Computed values

| crystal | symmetry | theory | result |
|---|---|---|---|
| TlLuS$_{2}$ | R$\bar{3}$m | DFT (PBE) | theoretical least direct gap 2.39 eV |
| LiMo$_{2}$BO$_{8}$ | P2 | r2SCAN meta-GGA | density 3.91 g/cm³; cohesive energy 5.67 eV/atom |
| NaFe$_{5}$O$_{8}$ | R$\bar{3}$m | r2SCAN+U | theoretical band gap 1.53 eV |
| Cd4MnTe5 | I-4 | r2SCAN+rVV10 | magnetic moment 0.00 μB/atom |